Computed values

three-coordinated Si bonded to one Ge, one O and one Si near the interface of HfO2/SiO2 on Si0.75Ge0.25(001) biaxially strained to Si, 0.6 Å into the Si0.75Ge0.25 from interface 1, the upper (001) face of Si0.75Ge0.25 against SiO2, total charge 0, reaction: Si• + HF → Si-F + H; LC-ωPBE (remark: one path at one site in one model; the released atom ends up bonded, not free; an end point may not be fully relaxed; not checked against measurements); back-reaction barrier, E_b,rev: 2.17 eV